Task: estimate the PBEsol+D3 result for the Tl_Na⁰ defect (site 2 of 2) in Na2AgTlF6 (R3) (30 atoms/cell).
Answer: calculated maximum gap around the Fermi energy 1.465 eV and calculated energy of the lowest unoccupied state relative to the highest occupied state 1.074 eV